Crystal & Space group & Functional & Remark & Net magnetic moment [μB/atom] & measured \\
\hline
SrIn4 & I4/mmm & GGA-PBEsol & - & 0.00 & - \\
tetragonal CsAgMgTe2 & I-4m2 & r2SCAN+rVV10 & - & 0.00 & - \\
monoclinic TaICl6 & C2 & rev-vdW-DF2 & - & 0.00 & - \\
monoclinic TeSO5 & Cc & r2SCAN+rVV10 & - & 0.00 & - \\
CuNbO2 & P-6m2 & r2SCAN+rVV10 & - & 0.00 & - \\
Sc5Zr3In4N4 & P3m1 & r²SCAN & - & 0.00 & - \\
RaAcTl2 & Fm-3m & r²SCAN & - & 0.00 & - \\
cubic Ca3AsI3 & Pm-3m & HSE06+D3 & - & 0.00 & - \\
Hf4TeSe & P-6m2 & r²SCAN & - & 0.00 & - \\
cubic TaFeRu2 & Fm-3m & r²SCAN & - & 1.19 & - \\
ZrRuB3 & Cmcm & GGA-PBEsol & - & 0.00 & - \\
K3CuMo2O8 & C2/c & r²SCAN & - & 0.00 & - \\
tetragonal UHfC2 & P4/mmm & r²SCAN & - & 0.00 & - \\
In3P2SBr & Pmn21 & r2SCAN+rVV10 & - & 0.00 & - \\
BaMn2BiSb & Cmcm & r²SCAN & - & 0.00 & - \\
tetragonal K2TiNiH6 & P4/mmm & r2SCAN+rVV10 & the magnetic order is undecided & 0.11 & - \\
Rb7CaLu6F27 & Immm & r²SCAN & - & 0.00 & - \\
cubic SrYRh4 & F-43m & r²SCAN & - & 0.00 & - \\
orthorhombic CaCu3Zn2 & Cmmm & GGA-PBEsol & - & 0.00 & - \\
Fe2N & P-3m1 & r²SCAN & - & 0.00 & Fe2N (ζ, Pbcn): saturation moment per atom = 0.033 μB (0 K) \\
monoclinic CuSe3Cl & C2/m & r2SCAN+rVV10 & - & 0.00 & - \\
hexagonal RaTiO3 & P6_3/mmc & HSE & - & 0.00 & - \\
monoclinic LiLaGeS4 & P2_1/m & r²SCAN & - & 0.00 & - \\
rhombohedral AgSe & R-3m & r2SCAN+rVV10 & - & 0.00 & - \\